Calculated properties

When AgCuHgSnTe4 (I-4) (at 2 GPa) is calculated with PET-OMAD-S (machine-learned potential) (remark: without LO-TO splitting), the ω_max(Γ) is 194 cm⁻¹.

We ran DFT (PBEsol) on Sr2MnSnO6 (I4/m) ((001) in-plane biaxial strain of -2.4%) (remark: without LO-TO splitting) and found that its ω_max(Γ) is 787 cm⁻¹.

We ran rVV10 on ordered In0.5Al0.5Cl3 (C2) (+1% (001) biaxial strain, out-of-plane dimension fixed) (remark: without LO-TO splitting) and found that its ω_max(Γ) is 344 cm⁻¹.

We ran hybrid DFT (HSE06) on Li2SrI4 (C2/m) (remark: without LO-TO splitting) and found that its ω_max(Γ) is 301 cm⁻¹.